DFT results

formula  method  relative energy vs. the Ama2 polymorph [meV per atom]
beta-quartz SiO2  PBEsol+D3(BJ)  -1.29